DFT results

crystal & case & theory & remark & quadrupole coupling C_Q of ¹⁷O [MHz] \\
\hline
amorphous InGaZnO4 of low density (5.24 g/cm³) & O atom (bonded to 3 In and 1 Zn; 3.63 Å from the defect) at interstitial H (charge +1; as a hydroxyl; nearest metals Zn at 2.6 Å, Zn at 2.6 Å, In at 2.8 Å, In at 2.9 Å and Ga at 3.2 Å) & HSE06 on r2SCAN geometries & such values missed their lab check; a learned potential made the glass & 2.64 \\